DFT results

Calculations on InMgKP2 (space group C2/m) with r²SCAN+SOC yield a VB spin splitting of 0.00 meV, a valence-band spin-splitting constant of 0.00 eV Å, a conduction-electron spin splitting of 0.00 meV and a linear spin-splitting coefficient of the conduction band of 0.00 eV Å. With r²SCAN+SOC, we obtain for AcOAt (space group P4/nmm) a VB spin splitting of 0.00 meV, a valence-band spin-splitting constant of 0.00 eV Å, a conduction-electron spin splitting of 0.00 meV and a linear spin-splitting coefficient of the conduction band of 0.00 eV Å. Calculations on Sr2AgTlBr6 (space group R3) with r²SCAN+SOC yield a VB spin splitting of 10 meV, a valence-band spin-splitting constant of 0.14 eV Å, a conduction-electron spin splitting of 0.00 meV and a linear spin-splitting coefficient of the conduction band of 0.13 eV Å. With r²SCAN+SOC, we obtain for alpha-Ce(SO4)2·4H2O a VB spin splitting of 0.00 meV, a valence-band spin-splitting constant of 0.00 eV Å, a conduction-electron spin splitting of 0.00 meV and a linear spin-splitting coefficient of the conduction band of 0.00 eV Å. Calculations on HfNa2Br6 (space group P-31m) with r²SCAN+SOC yield a VB spin splitting of 0.00 meV, a valence-band spin-splitting constant of 0.00 eV Å, a conduction-electron spin splitting of 0.00 meV and a linear spin-splitting coefficient of the conduction band of 0.00 eV Å. Calculations on tridymite-type aluminium orthophosphate (space group P63mc) with r²SCAN+SOC yield a VB spin splitting of 0.00 meV and a conduction-electron spin splitting of 0.00 meV. With r²SCAN+SOC, we obtain for K2SeI2Br4 (space group I4/m) a VB spin splitting of 0.00 meV, a valence-band spin-splitting constant of 0.00 eV Å, a conduction-electron spin splitting of 0.00 meV and a linear spin-splitting coefficient of the conduction band of 0.00 eV Å. With r²SCAN+SOC, we obtain for Pb3O4BF (space group Pbcm) a VB spin splitting of 0.00 meV, a valence-band spin-splitting constant of 0.00 eV Å, a conduction-electron spin splitting of 0.00 meV and a linear spin-splitting coefficient of the conduction band of 0.00 eV Å. Calculations on TlZnBe3F9 (space group P-6c2) with r²SCAN+SOC yield a VB spin splitting of 6 meV and a conduction-electron spin splitting of 0.00 meV. Calculations on BaPdV2O8 (space group P-3) with r²SCAN+SOC yield a VB spin splitting of 0.00 meV, a valence-band spin-splitting constant of 0.00 eV Å, a conduction-electron spin splitting of 0.00 meV and a linear spin-splitting coefficient of the conduction band of 0.00 eV Å. Calculations on Cs3AgO2 (space group Pnnm) with r²SCAN+SOC yield a VB spin splitting of 0.00 meV, a valence-band spin-splitting constant of 0.00 eV Å, a conduction-electron spin splitting of 0.00 meV and a linear spin-splitting coefficient of the conduction band of 0.00 eV Å. Calculations on Sn2Cs2Se3 (space group P-1) with r²SCAN+SOC yield a VB spin splitting of 0.00 meV, a valence-band spin-splitting constant of 0.00 eV Å, a conduction-electron spin splitting of 0.00 meV and a linear spin-splitting coefficient of the conduction band of 0.00 eV Å. With r²SCAN+SOC, we obtain for Zn2GeBr6 (space group C2/c) a VB spin splitting of 0.00 meV, a valence-band spin-splitting constant of 0.00 eV Å, a conduction-electron spin splitting of 0.00 meV and a linear spin-splitting coefficient of the conduction band of 0.00 eV Å. With r²SCAN+SOC, we obtain for KVO2(SeO4)·3H2O (space group P21) a VB spin splitting of 2 meV and a conduction-electron spin splitting of 0.00 meV. With r²SCAN+SOC, we obtain for BaGaIO6 (space group P312) a VB spin splitting of 29 meV and a conduction-electron spin splitting of 0.00 meV. Calculations on C7H3BaNO4 (space group C2/c) with r²SCAN+SOC yield a VB spin splitting of 0.00 meV, a valence-band spin-splitting constant of 0.00 eV Å, a conduction-electron spin splitting of 0.00 meV and a linear spin-splitting coefficient of the conduction band of 0.00 eV Å. With r²SCAN+SOC, we obtain for Bi4Cu3Sc3 (space group I-43d) a VB spin splitting of 0.00 meV and a conduction-electron spin splitting of 6 meV. Calculations on MgNa2B4N4H20 (space group I41/a) with r²SCAN+SOC yield a VB spin splitting of 0.00 meV, a valence-band spin-splitting constant of 0.00 eV Å, a conduction-electron spin splitting of 0.00 meV and a linear spin-splitting coefficient of the conduction band of 0.00 eV Å. Calculations on CuKTeBr6 (space group C2) with r²SCAN+SOC yield a VB spin splitting of 16 meV and a conduction-electron spin splitting of 250 meV. Calculations on C14H15NO2S (space group P-1) with r²SCAN+SOC yield a VB spin splitting of 0.00 meV, a valence-band spin-splitting constant of 0.00 eV Å, a conduction-electron spin splitting of 0.00 meV and a linear spin-splitting coefficient of the conduction band of 0.00 eV Å. Calculations on C22H28K2O14 (space group P-1) with r²SCAN+SOC yield a VB spin splitting of 0.00 meV, a valence-band spin-splitting constant of 0.00 eV Å, a conduction-electron spin splitting of 0.00 meV and a linear spin-splitting coefficient of the conduction band of 0.00 eV Å. Calculations on C7H7Cl2NO2S (space group P-1) with r²SCAN+SOC yield a VB spin splitting of 0.00 meV, a valence-band spin-splitting constant of 0.00 eV Å, a conduction-electron spin splitting of 0.00 meV and a linear spin-splitting coefficient of the conduction band of 0.00 eV Å. With r²SCAN+SOC, we obtain for C16H10O6 (space group P21/c) a VB spin splitting of 0.00 meV, a valence-band spin-splitting constant of 0.00 eV Å, a conduction-electron spin splitting of 0.00 meV and a linear spin-splitting coefficient of the conduction band of 0.00 eV Å. With r²SCAN+SOC, we obtain for InTaTe2O8 (space group Pca21) a VB spin splitting of 0.00 meV, a conduction-electron spin splitting of 0.00 meV and a linear spin-splitting coefficient of the conduction band of 0.13 eV Å.